DFT results

triclinic Ge34Sb5(001) surface in P-1, #2 by DFT (r2SCAN) (remark: on (001), O next to Ge, H to Sb) → barrier to splitting gaseous H2O in r2SCAN 0.17 eV, barrier to splitting adsorbed H2O in r2SCAN 0.73 eV, transition-state energy for splitting H2O in r2SCAN 0.17 eV, energy of H2O's fragments side by side in r2SCAN -0.46 eV
Na2Ti5O10 in P2/m by DFT (r2SCAN) → density 3.86 g/cm³, energy above competing phases 101 meV/atom, cohesive energy 6.16 eV/atom, states at Fermi level 0.05 per eV per atom
tetragonal Pd2Ca5Ge in I4/mcm, #140 by DFT (r2SCAN) → volume 26.5 Å³ per atom
Ba2Ta2O7 in Cmcm, (010) surface, atoms: as cut by DFT (r2SCAN) → semilocal ionisation energy 4.63 eV, semilocal electron affinity 1.11 eV
Mg2MnGeO6 in R3 by r2SCAN+U → density 4.78 g/cm³, energy above competing phases 72 meV/atom
InBH4 in P42/nmc, (210) surface by DFT (r2SCAN) → surface energy 0.02 J/m²
monoclinic AlZn12Mg3OF31 in Cm, #8 by r2SCAN+rVV10 → shear modulus 39 GPa, Young's modulus 105 GPa
tetragonal AlInMgO4 in P4_122, #91 by DFT (r2SCAN) → volume 10.8 Å³ per atom